fluorite-type scandium(II) hydride in #225
functional: r2SCAN
elastic tensor component C44: 87.14 GPa
directionally averaged bare plasma frequency: 4.850 eV
directionally averaged resistivity–mean free path product: 12.64 10⁻¹⁶ Ω m²
Poisson's ratio (Voigt–Reuss–Hill average): 0.203
polycrystalline longitudinal sound velocity: 8.348 km/s
polycrystalline transverse sound velocity: 5.098 km/s

B2 LiMg in Pm-3m
functional: PBEsol
elastic tensor component C44: 29.41 GPa
Poisson's ratio (Voigt–Reuss–Hill average): 0.231
polycrystalline longitudinal sound velocity: 6.168 km/s
polycrystalline transverse sound velocity: 3.649 km/s
Debye temperature (elastic): 444.5 K